Computed values

Within r²SCAN, a Zn atom (neighbours O at 1.84, 1.93 and 1.95 Å; nearest metal In at 3.05 Å; 2.24 Å from the defect) at an O vacancy (charge +2; the missing O was bonded to 2 In, 1 Ga and 1 Zn; nearest metals Zn at 2.2 Å, In at 2.5 Å, In at 2.6 Å, Ga at 3.0 Å and Ga at 3.3 Å) in low-density non-crystalline InGaZnO4 (mass density 5.53 g/cm³) (remark: such values missed their lab check; a learned potential made the glass; includes a lasting rearrangement of the glass) is found to have a ⁶⁷Zn NQCC (C_Q) of 47.8 MHz and an EFG asymmetry parameter η of 0.59.